formula, symmetry, theory, mean Bader basin volume (La) [Å³], mean Bader basin volume (Mg) [Å³], mean Bader basin volume (Zn) [Å³], mean Bader basin volume (Al) [Å³]
LaMgZn2Al, "I-4m2, #119", r2SCAN meta-GGA, 24.4, 7.3, 26.7, 20.9